HCHO adsorbed on Ru(0001) precovered with 1.9 (EtCp) per nm², 1.59 nm² cell by r2SCAN+rVV10//rev-vdW-DF2 (remark: the same calculation in rev-vdW-DF2 missed its lab check on clean surfaces) -> adsorption energy (negative if bound) -1.64 eV
RhF$_{6}$(ads) on Zn-precovered Rh(111) with an Zn areal density of 15.9 × 10^14 cm⁻², A = 1.01 nm² by r2SCAN+rVV10//rev-vdW-DF2 (remark: the same calculation in rev-vdW-DF2 missed its lab check on clean surfaces; it may split as it lands; the slab's lower magnetic state isn't used) -> adsorption energy (negative if bound) -6.19 eV
AlEt3 adsorbed on fluorinated rutile TiO2(110), with 5.2 terminal F and 5.2 bridging F per nm², non-dissociative adsorption, θ = 0.87 nm⁻² by rev-vdW-DF2//r2SCAN+rVV10 (remark: not checked against measurements; the gap nearly closes, so it's sensitive to the cell and method; depends on the slab's thickness; counts from the monomer, though the vapour can be largely dimers; the surface is metastable, as it has a lower form; at best metastable, as a reacted form is lower in r2SCAN+rVV10) -> adsorption energy (negative if bound) -0.72 eV
O$_{3}$/GaSb(110), clean surface, non-dissociative adsorption, θ = 0.63 nm⁻² by ωB97M-V//r2SCAN+rVV10 (remark: the same calculation in r2SCAN+rVV10 missed its lab check; at best metastable, as a reacted form is lower in r2SCAN+rVV10; a bond of the surface opens) -> adsorption energy (negative if bound) -2.54 eV
SiMe3F adsorbed on bare monoclinic HfO2(-111), non-dissociative adsorption, θ = 0.76 nm⁻² by RPBE-D3//r2SCAN+rVV10 (remark: not checked against measurements; at best metastable, as a reacted form is lower in r2SCAN+rVV10) -> adsorption energy (negative if bound) -0.79 eV
AlEt3 adsorbed on bare In0.5Ga0.5As(110), non-dissociative adsorption, θ = 0.69 nm⁻² by ωB97M-V//r2SCAN+rVV10 (remark: the same calculation in r2SCAN+rVV10 missed its lab check; the alloy is an ordered stand-in; counts from the monomer, though the vapour can be largely dimers) -> adsorption energy (negative if bound) -1.62 eV
SiH$_{2}$Cl$_{2}$* on Si-terminated PtSi(011) (b < a < c) at a preadsorbed F coverage of 5.1 nm⁻², A = 1.58 nm² by RPBE//rev-vdW-DF2 (remark: the same calculation in rev-vdW-DF2 missed its lab check on clean surfaces) -> adsorption energy (negative if bound) 0.27 eV, change in adsorption energy from the clean surface (positive if weaker) 0.05 eV
CoCp(CO)2 adsorbed on α-cristobalite SiO2(101) with 4.9 F per nm², coverage 0.61 per nm², intact by ωB97M-V//r2SCAN+rVV10 (remark: not checked against measurements) -> adsorption energy (negative if bound) -0.58 eV
Si$_{2}$Cl$_{6}$* on Si-terminated IrSi(011) (b < a < c) at a preadsorbed P coverage of 10.2 nm⁻², A = 1.57 nm² by r2SCAN+rVV10//rev-vdW-DF2 (remark: the same calculation in rev-vdW-DF2 missed its lab check on clean surfaces) -> adsorption energy (negative if bound) -0.61 eV, change in adsorption energy from the clean surface (positive if weaker) 0.05 eV
Al(C$_{2}$H$_{5}$)$_{3}$ on Al/Ni-terminated NiAl(110) with preadsorbed acac (1.2 nm⁻²), 1.64 nm² cell, acac: acetylacetonate by r2SCAN+rVV10//rev-vdW-DF2 (remark: the same calculation in rev-vdW-DF2 missed its lab check on clean surfaces) -> adsorption energy (negative if bound) -1.38 eV
Cl$_{2}$ adsorption on clean Ia-3 Y$_{2}$O$_{3}$(111), non-dissociative adsorption, θ = 0.52 nm⁻² by HSE06-D3//r2SCAN+rVV10 (remark: not checked against measurements; at best metastable, as a reacted form is lower in r2SCAN+rVV10) -> adsorption energy (negative if bound) -0.92 eV
Ir(100) with adsorbed HF by RPBE//rev-vdW-DF2 (remark: the same calculation in rev-vdW-DF2 missed its lab check) -> adsorption energy (negative if bound) -0.04 eV
atomic Cl on Si-terminated CoSi$_{2}$(111) with 9.9 Cl per nm² preadsorbed, A = 1.12 nm² by r2SCAN+rVV10//rev-vdW-DF2 (remark: the same calculation in rev-vdW-DF2 missed its lab check on clean surfaces; the surface itself rearranges; the layer rearranges into a lower form than its reference; the layer has a lower arrangement that the search missed; may include a further rebuilding of the surface) -> adsorption energy (negative if bound) -2.36 eV
CH$_{3}$ on the Al/Co-terminated CoAl(110) surface at an initial Co adatom coverage of 17.6 nm⁻², A = 0.91 nm² by RPBE//rev-vdW-DF2 (remark: the same calculation in rev-vdW-DF2 missed its lab check on clean surfaces; may include the slab's own magnetism) -> adsorption energy (negative if bound) -1.71 eV, change in adsorption energy from the clean surface (positive if weaker) -0.02 eV
BF$_{3}$ at the mono-Cl-terminated Si(111) surface, one Cl per topmost Si, non-dissociative adsorption, θ = 0.87 nm⁻² by rev-vdW-DF2//r2SCAN+rVV10 (remark: not checked against measurements) -> adsorption energy (negative if bound) -0.14 eV
octafluorocyclobutane adsorbed on θ-TaN(0001), with a full layer of NH in the places of the next N, coverage 1.12 per nm², intact by rev-vdW-DF2 (remark: not checked against measurements; an idealized termination) -> adsorption energy (negative if bound) -0.28 eV
SiH2(NHtBu)2 adsorbed on hydroxylated bixbyite In2O3(111), with 3.4 bridging OH per nm², non-dissociative adsorption, θ = 0.56 nm⁻² by r2SCAN+rVV10 (remark: not checked against measurements; at best metastable, as a reacted form is lower in r2SCAN+rVV10) -> adsorption energy (negative if bound) -1.91 eV
CH3 adsorbed on Mo(110) precovered with 7.1 CO per nm², 1.12 nm² cell by r2SCAN+rVV10//rev-vdW-DF2 (remark: the same calculation in rev-vdW-DF2 missed its lab check on clean surfaces) -> adsorption energy (negative if bound) -2.24 eV, change in adsorption energy from the clean surface (positive if weaker) 0.41 eV
Al(CH$_{3}$)$_{2}$Cl on Cp-covered Al$_{3}$Sc(111) (mixed Al/Sc termination, initially 3.0 Cp ligands per nm²), A = 2.03 nm² by rev-vdW-DF2 (remark: this method missed its lab check on clean surfaces; the surface itself rearranges; may include a further rebuilding of the surface) -> adsorption energy (negative if bound) -0.89 eV
enol-Hacac(ads) on pristine TaC(100), non-dissociative adsorption, θ = 0.78 nm⁻² by vdW-DF2 (remark: the same calculation in r2SCAN+rVV10 missed its lab check) -> adsorption energy (negative if bound) -1.34 eV
Hf(NEtMe)4 adsorbed on bare GaAs(110), non-dissociative adsorption, θ = 0.55 nm⁻² by rev-vdW-DF2//r2SCAN+rVV10 (remark: the same calculation in r2SCAN+rVV10 missed its lab check) -> adsorption energy (negative if bound) -1.35 eV
Si$_{2}$H$_{6}$ adsorbed on silicon-terminated TaSi$_{2}$(10-12) after deposition of 11.8 at./nm² of silicon, A = 1.53 nm² by RPBE//rev-vdW-DF2 (remark: the same calculation in rev-vdW-DF2 missed its lab check on clean surfaces) -> adsorption energy (negative if bound) 0.28 eV
C$_{2}$H$_{4}$ on Si$_{0.5}$Ge$_{0.5}$(100) where every dimer has OH on its Si atom and H on its Ge atom, these alternating sides along the row, non-dissociative adsorption, θ = 0.82 nm⁻² by rev-vdW-DF2//r2SCAN+rVV10 (remark: not checked against measurements; one random arrangement of the alloy; at best metastable, as a reacted form is lower in r2SCAN+rVV10) -> adsorption energy (negative if bound) -0.31 eV
SF6 adsorbed on fluorinated wurtzite ZnO(10-10), with 11.9 F per nm², coverage 0.75 per nm², intact by RPBE-D3//r2SCAN+rVV10 (remark: not checked against measurements; the surface is metastable, as it has a lower form) -> adsorption energy (negative if bound) -0.17 eV
CH3CH2CH2CH3 adsorbed on Al/Cu-terminated θ-CuAl2(101) by rev-vdW-DF2 (remark: this method missed its lab check) -> adsorption energy (negative if bound) -0.34 eV, formation energy (against CH4(g) and H2(g)) 1.62 eV
(2,4-dimethylpentadienyl)(ethylcyclopentadienyl)ruthenium adsorbed on bare RuO2(110), coverage 0.85 per nm², intact by vdW-DF2 (remark: the same calculation in r2SCAN+rVV10 missed its lab check; partly dissociated, with a bond stretched by over 18%) -> adsorption energy (negative if bound) -2.02 eV
NO adsorbed on silicon-terminated NiSi$_{2}$(111) after deposition of 15.6 at./nm² of silicon, A = 1.15 nm² by r2SCAN+rVV10//rev-vdW-DF2 (remark: the same calculation in rev-vdW-DF2 missed its lab check on clean surfaces; the surface itself rearranges) -> adsorption energy (negative if bound) -1.56 eV, change in adsorption energy from the clean surface (positive if weaker) -0.14 eV
WCl$_{5}$ adsorbed on the H-precovered (7.2 nm⁻²), Si-terminated (112) surface of tetragonal WSi$_{2}$, A = 1.24 nm² by r2SCAN+rVV10//rev-vdW-DF2 (remark: the same calculation in rev-vdW-DF2 missed its lab check on clean surfaces; the layer rearranges into a higher form than its reference, and a lower one may exist) -> adsorption energy (negative if bound) -1.99 eV, change in adsorption energy from the clean surface (positive if weaker) 1.20 eV
AlCl2I adsorbed on Al/Cu-terminated η2-CuAl(001) (axes b < c < a) by r2SCAN+rVV10//rev-vdW-DF2 (remark: the same calculation in rev-vdW-DF2 missed its lab check) -> adsorption energy (negative if bound) -2.42 eV, formation energy (against Al(s), HCl(g), HI(g) and H2(g)) -5.44 eV
N adsorbed on the clean a-Al$_{2}$O$_{3}$ surface, 0.90 adsorbates per nm² by rev-vdW-DF2//r2SCAN+rVV10 (remark: not checked against measurements; one small patch, and a learned potential made the glass) -> adsorption energy (negative if bound) -1.50 eV, adsorption energy (against half a free N2 molecule) 3.66 eV
acetic acid adsorbed on hydroxylated monoclinic ZrO2(-111), with 2.3 terminal OH, 2.3 bridging OH and 2.3 H2O per nm², non-dissociative adsorption, θ = 0.75 nm⁻² by HSE06-D3//r2SCAN+rVV10 (remark: not checked against measurements; at best metastable, as a reacted form is lower in r2SCAN+rVV10) -> adsorption energy (negative if bound) -1.42 eV
WF6 adsorbed on β-Si3N4(10-10) with 4.5 NH2 and 4.5 NH per nm², coverage 0.76 per nm², intact by ωB97M-V//r2SCAN+rVV10 (remark: not checked against measurements; a bond of the surface opens) -> adsorption energy (negative if bound) -1.22 eV